Simulation summary

hexagonal gallium nitride, Cd-for-Ga substitution complexed with a Si-for-Ga substitution, charge +1, spin 1/2, about C1 symmetry
functional: DD-PBE0 on HSE06 geometries
total cadmium spin population: 0.04 electrons
total gallium spin population: -0.02 electrons
total nitrogen spin population: 0.98 electrons
total silicon spin population: 0.00 electrons